Q: What does HSE06+SOC give for the InGaAs (In content 56.25%)/In0.25Al0.25Ga0.5As0.875P0.125 heterojunction grown on In0.625Al0.375As(001)?
A: The conduction band offset Ec(In0.25Al0.25Ga0.5As0.875P0.125) − Ec(In0.5625Ga0.4375As) is 0.433 eV, the valence band offset Ev(In0.5625Ga0.4375As) − Ev(In0.25Al0.25Ga0.5As0.875P0.125) is 0.0522 eV, the theoretical band gap Eg of In0.5625Ga0.4375As is 0.540 eV and the theoretical band gap Eg of In0.25Al0.25Ga0.5As0.875P0.125 is 1.03 eV.

Task: estimate the HSE06+SOC result for the In0.8125Al0.1875As0.1875P0.8125/In0.875Ga0.125As0.8125P0.1875 heterojunction grown on InP(001).
Answer: conduction band offset Ec(In0.875Ga0.125As0.8125P0.1875) − Ec(In0.8125Al0.1875As0.1875P0.8125) -0.532 eV, valence band offset Ev(In0.8125Al0.1875As0.1875P0.8125) − Ev(In0.875Ga0.125As0.8125P0.1875) -0.436 eV, theoretical band gap Eg of In0.8125Al0.1875As0.1875P0.8125 1.52 eV and theoretical band gap Eg of In0.875Ga0.125As0.8125P0.1875 0.551 eV

Q: What does a dielectric-dependent hybrid+SOC give for the La0.5Bi0.5Ga0.5Y0.5O3/KTaO3 heterojunction grown on KTaO3(001) (remark: this method failed a lab check: barrier for electrons)?
A: The conduction band offset Ec(KTaO3) − Ec(La0.5Bi0.5Ga0.5Y0.5O3) is -1.09 eV.

Task: estimate the HSE06+SOC result for the MgSSe (Se content 81.25%)/InAsP (P content 37.5%) heterojunction grown on InAs0.625P0.375(110) (remark: this method failed a lab check: barrier for electrons).
Answer: conduction band offset Ec(InAs0.625P0.375) − Ec(MgS0.1875Se0.8125) -1.03 eV

Task: estimate the HSE06+SOC result for the ZnMgS (Zn content 6.25%)/MgS heterojunction grown on ZnSe(001).
Answer: conduction band offset Ec(MgS) − Ec(Zn0.0625Mg0.9375S) 0.0619 eV, valence band offset Ev(Zn0.0625Mg0.9375S) − Ev(MgS) 0.0918 eV, theoretical band gap Eg of Zn0.0625Mg0.9375S 4.39 eV and theoretical band gap Eg of MgS 4.54 eV

Q: What does HSE06+SOC give for the In0.75Ga0.25As0.75Sb0.25/AlGaSb (Al content 18.75%) heterojunction grown on GaSb(001)?
A: The conduction band offset Ec(Al0.1875Ga0.8125Sb) − Ec(In0.75Ga0.25As0.75Sb0.25) is 0.940 eV, the valence band offset Ev(In0.75Ga0.25As0.75Sb0.25) − Ev(Al0.1875Ga0.8125Sb) is -0.251 eV, the theoretical band gap Eg of In0.75Ga0.25As0.75Sb0.25 is 0.110 eV and the theoretical band gap Eg of Al0.1875Ga0.8125Sb is 0.800 eV.

Task: estimate the a dielectric-dependent hybrid+SOC result for the Sr0.5Pb0.5Zr0.25Ti0.75O3/KNbO3 heterojunction grown on SrTiO3(001) (remark: this method failed a lab check: barrier for electrons).
Answer: conduction band offset Ec(KNbO3) − Ec(Sr0.5Pb0.5Zr0.25Ti0.75O3) -0.579 eV

Q: What does HSE06+SOC give for the In0.5Al0.1875Ga0.3125As/InP heterojunction grown on InP(001)?
A: The conduction band offset Ec(InP) − Ec(In0.5Al0.1875Ga0.3125As) is 0.111 eV, the valence band offset Ev(In0.5Al0.1875Ga0.3125As) − Ev(InP) is 0.343 eV, the theoretical band gap Eg of In0.5Al0.1875Ga0.3125As is 0.931 eV and the theoretical band gap Eg of InP is 1.38 eV.

Q: What does HSE06+SOC give for the In0.3125Ga0.6875As0.25Sb0.75/Al0.0625Ga0.9375As0.0625Sb0.9375 heterojunction grown on GaSb(001)?
A: The conduction band offset Ec(Al0.0625Ga0.9375As0.0625Sb0.9375) − Ec(In0.3125Ga0.6875As0.25Sb0.75) is 0.279 eV, the valence band offset Ev(In0.3125Ga0.6875As0.25Sb0.75) − Ev(Al0.0625Ga0.9375As0.0625Sb0.9375) is -0.0291 eV, the theoretical band gap Eg of In0.3125Ga0.6875As0.25Sb0.75 is 0.313 eV and the theoretical band gap Eg of Al0.0625Ga0.9375As0.0625Sb0.9375 is 0.563 eV.

Q: What does HSE06+SOC give for the InAsP (P content 12.5%)/In0.8125Al0.1875As0.125P0.875 heterojunction grown on InAs0.25P0.75(001)?
A: The conduction band offset Ec(In0.8125Al0.1875As0.125P0.875) − Ec(InAs0.875P0.125) is 0.595 eV, the valence band offset Ev(InAs0.875P0.125) − Ev(In0.8125Al0.1875As0.125P0.875) is 0.439 eV, the theoretical band gap Eg of InAs0.875P0.125 is 0.439 eV and the theoretical band gap Eg of In0.8125Al0.1875As0.125P0.875 is 1.47 eV.

Q: What does HSE06+SOC give for the AlAsP (P content 18.75%)/InAlP (In content 50%) heterojunction grown on GaAs(001)?
A: The conduction band offset Ec(In0.5Al0.5P) − Ec(AlAs0.8125P0.1875) is 0.0993 eV, the valence band offset Ev(AlAs0.8125P0.1875) − Ev(In0.5Al0.5P) is 0.141 eV, the theoretical band gap Eg of AlAs0.8125P0.1875 is 1.96 eV and the theoretical band gap Eg of In0.5Al0.5P is 2.20 eV.

Task: estimate the HSE06+SOC result for AlAs/AlAs0.875Sb0.125 on AlAs0.6875Sb0.3125(001).
Answer: conduction band offset Ec(AlAs0.875Sb0.125) − Ec(AlAs) 0.0593 eV, valence band offset Ev(AlAs) − Ev(AlAs0.875Sb0.125) -0.167 eV, theoretical band gap Eg of AlAs 1.74 eV and theoretical band gap Eg of AlAs0.875Sb0.125 1.63 eV

Task: estimate the HSE06+SOC result for the Ge/Si0.0625Ge0.8125Sn0.125 heterojunction grown on Ge(001).
Answer: conduction band offset Ec(Si0.0625Ge0.8125Sn0.125) − Ec(Ge) -0.0367 eV, valence band offset Ev(Ge) − Ev(Si0.0625Ge0.8125Sn0.125) -0.193 eV, theoretical band gap Eg of Ge 0.716 eV and theoretical band gap Eg of Si0.0625Ge0.8125Sn0.125 0.486 eV

Task: estimate the a dielectric-dependent hybrid+SOC result for the PbHfO3/KTaO3 heterojunction grown on Sr0.5Ca0.5ZrO3(001) (remark: this method failed a lab check: barrier for electrons).
Answer: conduction band offset Ec(KTaO3) − Ec(PbHfO3) -0.652 eV

Task: estimate the HSE06+SOC result for the InP/InGaAs (In content 81.25%) heterojunction grown on InP(001).
Answer: conduction band offset Ec(In0.8125Ga0.1875As) − Ec(InP) -0.429 eV, valence band offset Ev(InP) − Ev(In0.8125Ga0.1875As) -0.534 eV, theoretical band gap Eg of InP 1.38 eV and theoretical band gap Eg of In0.8125Ga0.1875As 0.421 eV

Task: estimate the HSE06+SOC result for the InAlAs (In content 37.5%)/InAlAs (In content 93.75%) heterojunction grown on GaP0.375Sb0.625(001).
Answer: conduction band offset Ec(In0.9375Al0.0625As) − Ec(In0.375Al0.625As) -0.789 eV, valence band offset Ev(In0.375Al0.625As) − Ev(In0.9375Al0.0625As) -0.410 eV, theoretical band gap Eg of In0.375Al0.625As 1.67 eV and theoretical band gap Eg of In0.9375Al0.0625As 0.468 eV